Simulation summary

orthorhombic LaCo2AsN (Cmcm) by WC => magnetic moment per atom 0.32 μ_B/atom